At the r2SCANh level, SnCs₂As₂ (No. 72) shows an E_form of -0.59 eV per atom.
At the r²SCAN level, Pd₂CaSi (No. 62) shows a net magnetization of 0.00 μB per atom.
According to r²SCAN, BeZnSi₂N₄ (No. 7) has a shear modulus of 150 GPa and a modulus of elasticity of 368 GPa.
According to r2SCAN with independent particles and HSE06's gap, at long wavelengths, rhombohedral LaGaO3 (R-3c) has a long-wavelength birefringence in the independent-particle approximation of 0.046 and a zero-frequency IPA refractive index n(0) of 2.07.
According to r²SCAN, SrAu2SiSe4 (C2221) has a high-frequency dielectric constant ε∞ of 7.55.
At the r²SCAN level, Y₄GeS₃ (No. 139) shows a phonon-limited resistivity along the most conductive direction at 300 K of 20.37 micro-ohm cm.
In the lab, ZnCu2SiTe4 (I-42m) shows a band gap of 1.47 eV (stannite, 300 K, direct). At the TASK level, stannite-type ZnCu₂SiTe₄ shows a theoretical E_gap of 0.92 eV.
According to r2SCAN, from the optical spectrum, ZnTiHfN (No. 186) has a conduction-electron plasma energy of 3.63 eV.
According to r²SCAN, Al₃Mo (No. 71) has a net magnetization of 0.00 μB per atom.
At the HSE06 level, Pb2Ti3O8 (C2/m) shows a volume per atom of 14.2 A^3/atom.
According to HSE06, calcium ferrite-type magnesium aluminum oxide has a theoretical direct band gap of 7.18 eV.
At the r2SCAN+U level, CoRb₂Cl₅ (No. 123) shows a shear modulus of 8 GPa and a modulus of elasticity of 20 GPa.
At the r²SCAN level, Nb₂Ta₂C₃ (No. 12) shows an E_form of -0.70 eV per atom.
At the r2SCAN, from the optical spectrum level, SrPt2 (Fd-3m) shows a conduction-electron plasma energy of 4.47 eV.
According to r2SCAN+U, RaCu(AsO4)F (P212121) has an E_form of -2.13 eV per atom.
According to PBEsol+DMFT at 600 K with no U on the anions, Fe₂GeO₅ (No. 2) has a threshold energy hν for an absorption coefficient of 5 per μm (insulator, DMFT) of 3.5 eV, an α_DMFT(λ = 633 nm) of 0.0 per μm, a DMFT-calculated reflectivity R at λ = 633 nm of 11 %, a paramagnetic band gap in the DMFT optical calculation of 2.8 eV and a solar-weighted absorptance of a 200 nm layer from dynamical mean-field theory of 3.1 %.